Computed values

Calculations on Sc2InAl2N5 [R-3m, No. 166] (+2% [0001] uniaxial strain, lateral dimensions fixed) with DFT-PBEsol yield a mean nearest-neighbour distance of 2.171 Å, a shortest center-to-vertex distance in the Sc coordination polyhedron of 2.203 Å and a longest Sc–X distance (X = first-shell neighbor) of 2.229 Å.
Calculations on LaAg2 [P6/mmm, No. 191] (cell parameters taken from LaCu2) with DFT-r2SCAN yield a mean nearest-neighbour distance of 2.705 Å and an average distance from the Ag site to its 3 nearest neighbors of 2.485 Å.